Simulation summary

compound, space group, case, method, remark, theoretical VBM–CBM gap [eV], experiment
Al₃As₂Sb, "Cm, monoclinic", -, DFT-HSE06, -, 1.68, -
Bi2InGaO6, P-6m2, -, GW (G₀W₀@PBEsol), -, 2.10, -
magnesium zinc oxide (Mg₃ZnO₄), "Pm3̄m, cubic", under +2.4% shear between [001] and [110], DFT-PBE, -, 2.11, -
tin fluoride (SnF₂), "Fm3̄m, cubic", -, DFT (LDA), -, 3.06, -
Ta₄GeC₃, "P4̄3m, cubic", +1.5% strain applied along the [001] axis, vdW-DF, -, 0.00, -
AlTaSe₂Te₂, -, two-dimensional crystal, HSEsol, -, 0.00, -
In₂Al₂S₃Se, "Pm, monoclinic", "(010)-plane biaxial strain: +1.5%, cell clamped out of plane", DFT-PBEsol, -, 1.39, -
VPO5, C2/m, +4.5% shear strain between [010] and [100], DFT-PBEsol, -, 1.74, -
TiTaCo6, P4/mmm, +1.12% shear strain between [110] and [001], DFT-r2SCAN, -, 0.00, -
ruthenium nickel germanide (RuNiGe₂), "Pmc2₁, orthorhombic", -, RPBE, -, 0.00, -
LuBi2FeO6, R-3, at 20 GPa, BLYP, -, 0.00, -
silver cobalt oxide (AgCoO₂), "R3̄m, rhombohedral", under +1.5% shear between [0001] and [112̄0], DFT-HSE06, "doubtful: the step to a band edge, which was taken from another method's bands, may not hold here", 2.72, -
zinc tin sulfide (Zn₄SnS₆), "Cc, monoclinic", -, revPBE+D3(BJ), -, 1.42, -
InS, P63/mmc, -, GW (G₀W₀@PBE), -, 1.47, "InS (β, orthorhombic, Pnnm): band gap = 2.07 eV (indirect)"
BaPb intermetallic, "Cmcm, orthorhombic", biaxially strained by +0.8% in the (001) plane, rSCAN, -, 0.00, -
indium aluminum oxide (InAlO₃), "Imma, orthorhombic", biaxially strained by -2% in the (010) plane, GLLB-SC, -, 3.81, -
B₂NP, "R3̄m, rhombohedral", -, DFT-PBEsol, -, 0.00, -
lutetium tantalum oxide (LuTaO₄), "P4̄2₁m, tetragonal", -, DFT-PBEsol, -, 3.21, -
chalcopyrite InGaP2, I-42d, +3% biaxial strain in the (001) plane, HSE06@PBE, -, 1.52, InGaP2 (phase not stated): band gap = 1.83 eV (p-type layer in tandem cell)
2H-GaAs, -, +2.4% strain applied along the [0001] axis, B3LYP, -, 1.39, "unstrained GaAs (sphalerite, F-43m): band gap = 1.43 eV (at Γ)"
lead zinc telluride (PbZnTe₂), "R3̄m, rhombohedral", at the lattice parameters of PbCdTe₂, DFT-PBE, -, 0.00, -
potassium sodium lithium sulfide (K₃NaLi₄S₄), "P4̄3m, cubic", -, DFT-HSE06, -, 3.68, -
h-BN, -, "+1.5% [11̄00] uniaxial strain, lateral dimensions fixed", PBE0, -, 5.44, "unstrained BN (hexagonal, P63/mmc): band gap = 6.4 eV (approximate)"
CO₂, "P6₂22, hexagonal", pressure: 6 GPa, DFT-r2SCAN, -, 6.98, -